First-principles data

## PdPtS$_2$Se$_2$ (P$\bar{1}$, triclinic)
GGA-PBEsol results
energy of mixing ΔE$_{mix}$ (reference states: PdSeS and PtSeS, both in space group P21/c): 2.537 meV per atom